Simulation summary

Q: What does binary-encounter-Bethe (BEB) theory on G0W0 levels//ωB97X-D3(BJ) give for gaseous MoF3Cl (name: chlorotrifluoromolybdenum) (remark: not checked against measurements)?
A: The peak value of the total electron ionisation cross-section Q_ion is 11.1 Å² and the electron impact energy at maximum σ_ion is 94 eV.